{"compound": "second transition structure in the reaction where the H₂PO₄⁻ anion cleaves the Si–N bond of Si(OH)₂F–NHSiH₃ (a molecular model of silicon nitride) in water", "system": "3 further explicit waters, etchant at 1 mol/L, associative path; at this point: H transfer", "method": "ωB97M-V/SMD//B3LYP-D4", "Wiberg bond order between the central Si and the leaving N": 0.60, "q_IAO(central Si) [e]": 1.88, "charge of the departing N atom in the intrinsic atomic orbital basis [e]": -1.09}
{"compound": "iridium oxide", "space_group": "P4₂/mnm", "system": "rutile-type structure, uniaxial tension along [001], other stresses relaxed", "method": "r2SCAN", "remark": "run without spin, though a magnetic state lies lower at the highest stress; past the first instability in r2SCAN", "shortest Ir–O bond length at peak stress among bonds present in the unstrained crystal [Å]": 1.93, "largest separation of initially neighbouring iridium and oxygen atoms at the highest stress reached [Å]": 2.18}
{"compound": "niobium diboride", "space_group": "P6/mmm", "system": "F bound to the B vacancy, F coordination: 1 B, incl. E_f(V_B) vs. elemental B, F source: F₂ gas", "method": "RPBE on rescaled r2SCAN geometries", "remark": "not checked against measurements; the real crystal is probably full of vacancies, unlike this ideal one", "solution energy without ZPE correction [eV]": 1.80, "energy of dissolution (r2SCAN ZPVE included) [eV]": 1.85}
{"compound": "AlN", "space_group": "F-43m", "system": "cleavage on the (111) plane, cut between atomic planes 1.89 Å apart, with Al outermost on one side and N on the other", "method": "PBEsol on rescaled r2SCAN geometries", "remark": "not checked against measurements", "maximum traction under rigid separation (estimated at the r2SCAN peak-traction opening) [GPa]": 52.5}
{"compound": "reaction Sc(cyclo[CCHCHCHCH])Cp2* → ScCp2* + cyclo[CCHCHCHCH]* on Sc/Si-terminated ScSi(010) (axes c < a < b)", "method": "harmonic transition-state theory on r2SCAN+rVV10//rev-vdW-DF2", "remark": "the same calculation in rev-vdW-DF2 missed its lab check on barriers; an adsorbate's ring lies on the surface, and has nearly left its metal; the saddle has no imaginary mode on a rigid slab; the barrier may be too low, as DFT didn't follow the whole path", "200 °C forward rate constant, log10(k/s⁻¹)": 2.8, "300 °C forward rate constant, log10(k/s⁻¹)": 4.6, "400 °C forward rate constant, log10(k/s⁻¹)": 5.9}
{"compound": "beta-gallium oxide", "space_group": "C2/m", "system": "Ag_Ga center, charge +1, spin 1/2, on the Ga site with 6 O at a mean 2.00 Å, about C1 symmetry, nucleus: Ga with 6 O at 1.91 to 2.13 Å, 1.95 Å from the atom with the most spin", "method": "r2SCAN on HSE06 geometries", "⁶⁹Ga quadrupole coupling constant [MHz]": 8.13, "local spin population from Voronoi analysis [electrons]": -0.002}
{"compound": "rearranged form of amorphous SiO2 with F", "system": "one impact of a neutral 25 eV Xe atom, incident along the normal, aimed at a point 0.1 Å from the highest Si atom, on a line that passes 0.89 Å from F 0.8 Å above the top and 0.10 Å from Si 0.4 Å below the top, slab at 0 K, depths below the host's highest atom, negative above it", "method": "r2SCAN molecular dynamics", "remark": "the total energy wasn't well conserved; one trajectory, not a mean; a learned potential made the glass", "ΔPE at 554.2 fs [eV]": 9.47}
{"compound": "AlH(CH₃)₂* → AlH(CH₃)* + CH₃* step on Al-terminated RuAl(100) already holding 11.2 CO* per nm²", "system": "slab cell with a surface area of 1.07 nm²", "method": "rev-vdW-DF2", "remark": "this method missed its lab check on clean surfaces' barriers; the layer rearranges into a higher form than its reference, and a lower one may exist; an adsorbed state may be short-lived; the barrier may be too low, as DFT didn't follow the whole path", "reverse Ea relative to isolated adsorbed products [eV]": 1.21}
{"compound": "bare WC(0001), ending in W", "system": "recoil ejection of W from the surface, kick along the outward normal to the W atom, which has 3 W-C bonds to the surface and is outermost, 0.88 nm² cell at 0 K", "method": "RPBE on r2SCAN geometries", "remark": "not checked against measurements; the free atom's calculated spin isn't the real one's", "energy cost of removing a neutral tungsten atom with all atomic positions fixed [eV]": 11.62}
{"compound": "Hf₀.₅Zr₀.₅O₂ in the tetragonal P42/nmc structure with Sc replacing 3.12% of the cations and F replacing 1.56% of the anions", "system": "0 GPa, Zr₁₆Hf₁₅ScO₆₃F quasirandom supercell, single configuration", "method": "LDA", "remark": "the same calculation in r2SCAN+rVV10 missed its lab check", "ΔE relative to the polar Pca2_1 phase [meV per formula unit]": 42.1}
{"compound": "Au on Si's site near the interface of pseudomorphic Si0.75Ge0.25 on Si(001)", "system": "depth 2.0 Å in Si (interface 1), site coordinated by 4 Si", "method": "HSE06", "remark": "one site in one model; one charge is only metastable", "thermodynamic charge-state transition energy (-1/-2) from the top of the silicon valence band [eV]": 1.17, "trap depth below the Si conduction band, -1/-2 transition [eV]": -0.04}
{"compound": "SiFI₃ adsorbed on a Si-terminated ZrSi₂(021) slab (axes c < a < b)", "method": "optB88-vdW//rev-vdW-DF2", "remark": "the same calculation in rev-vdW-DF2 missed its lab check; some starts fell apart, so it may be short-lived", "ΔE_ads (negative for stable adsorption) [eV]": -0.92, "formation energy relative to HF(g), SiH₄(g), HI(g) and H₂(g) [eV]": -4.19}